| crystal | symmetry | functional | remark | electron effective mass [m_e] |
|---|---|---|---|---|
| CaNb$_{2}$O$_{6}$ (calcium metaniobate) | C2/m, #12 | GGA-PBEsol | - | 1.17 |
| SnRbP | R3m, #160 | HLE17 | - | 0.18 |
| Na2HgSiTe4 | I-42m | MS2 | - | 0.16 |
| Zn$_{3}$SrBa$_{2}$O$_{6}$ | C2, #5 | HSE06 | - | 0.38 |
| Li2HgSiS2Se2 | Fmm2 | HSE06 | - | 0.22 |
| CdZn$_{2}$MgS$_{3}$Se | Cm, #8 | r²SCAN | - | 0.19 |
| GaAlS$_{2}$Te | Cc, #9 | GGA-PBEsol | - | 0.36 |
| ordered Mg$_{0.8}$Cd$_{0.2}$Te | I$\bar{4}$m2, #119 | LDA | - | 0.15 |
| MoScN$_{3}$ | Ama2, #40 | GGA-PBEsol | - | 1.00 |
| CaBaH$_{2}$O$_{2}$At$_{2}$ | Cm, #8 | AM05 | - | 0.27 |
| Li2TeI6 | P-31m | r2SCAN+D3(BJ) | doubtful | 0.63 |
| Ag2InGaTeSe3 | P1 | r²SCAN | - | 0.08 |
| K$_{2}$Cs$_{2}$H$_{3}$Br | Pmmm, #47 | GGA-PBEsol | - | 0.80 |
| GaMg$_{2}$LiS$_{4}$ | I$\bar{4}$2m, #121 | r²SCAN | - | 0.33 |
| PtZr$_{2}$S$_{6}$ | P$\bar{3}$m1, #164 | rVV10 | - | 0.63 |
| CdZn2SeTe2 | P2 | LAK | - | 0.10 |
| Cd$_{2}$Mg$_{2}$STe$_{3}$ | Cm, #8 | r2SCAN+D3(BJ)-ATM | - | 0.18 |
| Th$_{4}$N$_{4}$BrF$_{3}$ | I4mm, #107 | EV93 | - | 1.17 |
| HgPtNbLi | F$\bar{4}$3m, #216 | r²SCAN | - | 2.35 |
| Zn$_{4}$MgSe$_{3}$Te$_{2}$ | Cm, #8 | GGA-PBEsol | - | 0.10 |
| Cs2PbZn2S4 | C2/m | TASK | - | 0.47 |
| NbAg$_{2}$LiSeS$_{3}$ | Cm, #8 | optB88-vdW | - | 1.27 |
| PbGeTeO$_{6}$ | P312, #149 | r²SCAN | - | 0.42 |
| AgYTe$_{2}$ | P$\bar{3}$m1, #164 | EV93 | - | 0.53 |
| Li5AuO2Te | P4/mmm | TASK | - | 0.55 |
| ordered ZnSe$_{0.5}$Te$_{0.5}$ | P3m1, #156 | GGA-PBEsol | - | 0.09 |
| In$_{2}$P$_{2}$S$_{2}$TeSe$_{5}$ | P1, #1 | r²SCAN | - | 0.84 |
| SrPbBr2Cl2 | P-4m2 | r²SCAN | - | 0.48 |
| SnBeBaO$_{4}$ | Cm, #8 | MGGAC | - | 0.48 |
| NbTlNa$_{2}$O$_{4}$ | I$\bar{4}$2m, #121 | r²SCAN | - | 0.65 |
| Mg$_{2}$SiTe$_{4}$ | I$\bar{4}$2m, #121 | r2SCAN+D4 | - | 0.63 |
| Al$_{4}$ScCuO$_{8}$ | R3m, #160 | GGA-PBEsol | - | 0.46 |